| compound | space group | case | theory | result | measured |
|---|---|---|---|---|---|
| BiSe5Sr2Y | C2/m | - | r2SCAN | mass density 5.09 g/cm3; energy above the lowest-energy combination of other phases 15 meV per atom; cohesive energy of the solid 4.30 eV atom⁻¹ | - |
| CuH6RaRh | P312 | - | r2SCAN | mass density 6.11 g/cm3; cohesive energy of the solid 3.07 eV atom⁻¹ | - |
| F6SrTe | P21/c | - | r2SCAN | mass density 4.49 g/cm3; energy above the lowest-energy combination of other phases 8 meV per atom; cohesive energy of the solid 4.17 eV atom⁻¹ | - |
| tongbaite (chrome carbide) | - | - | r2SCAN | mass density 6.71 g/cm3; energy above the lowest-energy combination of other phases -4 meV per atom; cohesive energy of the solid 5.14 eV atom⁻¹; DOS at the Fermi level 0.47 per eV per atom | density 6.68 g/cm³ (orthorhombic, X-ray density), cohesive energy 5.59 eV per atom (from measured formation heat and elemental cohesive energies) |
| Ru2Se4Sn | Pnma | - | r2SCAN+rVV10 | mass density 7.17 g/cm3; energy above the lowest-energy combination of other phases 265 meV per atom; cohesive energy of the solid 4.19 eV atom⁻¹ | - |
| HfN5SrY3 | Immm | - | r2SCAN | mass density 6.90 g/cm3; energy above the lowest-energy combination of other phases 22 meV per atom; cohesive energy of the solid 6.25 eV atom⁻¹ | - |
| CsBiOF4 | Pmma | - | r2SCAN | mass density 5.16 g/cm3; cohesive energy of the solid 3.52 eV atom⁻¹ | - |
| CrO5PtY | Pmn21 | - | r2SCAN+U | mass density 7.84 g/cm3; energy above the lowest-energy combination of other phases 61 meV per atom | - |
| AgMg2O8P2 | P21/c | - | r2SCAN | mass density 3.81 g/cm3; energy above the lowest-energy combination of other phases 34 meV per atom; cohesive energy of the solid 5.10 eV atom⁻¹ | - |
| FeMnSi | Pnma | nonmagnetic calculation | r2SCAN | mass density 7.04 g/cm3; cohesive energy of the solid 4.06 eV atom⁻¹; DOS at the Fermi level 1.51 per eV per atom | - |
| SrPtAs2O5 | P21/c | - | r2SCAN | mass density 5.67 g/cm3; energy above the lowest-energy combination of other phases 45 meV per atom; cohesive energy of the solid 4.76 eV atom⁻¹ | - |
| AlRhSr | Imma | - | r2SCAN | mass density 5.92 g/cm3; energy above the lowest-energy combination of other phases 311 meV per atom; cohesive energy of the solid 4.08 eV atom⁻¹; DOS at the Fermi level 0.52 per eV per atom | - |
| NaMnF3 | Pnma | - | r2SCAN+U | mass density 3.55 g/cm3; energy above the lowest-energy combination of other phases -8 meV per atom | density 3.48 g/cm³ |
| jacobsite (manganese ferrite) | - | - | r2SCAN+U+rVV10 | mass density 4.97 g/cm3; energy above the lowest-energy combination of other phases -35 meV per atom | density 4.99 g/cm³ (jacobsite, X-ray density) |
| antifluorite lithium selenide | Fm-3m | - | r2SCAN | mass density 2.88 g/cm3; energy above the lowest-energy combination of other phases -338 meV per atom; cohesive energy of the solid 3.32 eV atom⁻¹ | density 2.83 g/cm³ (fluorite, X-ray), cohesive energy 3.34 eV per atom (heats of formation) |
| B3Fe7 | P63mc | - | PBEsol | mass density 7.80 g/cm3; energy above the lowest-energy combination of other phases 56 meV per atom; DOS at the Fermi level 0.74 per eV per atom | - |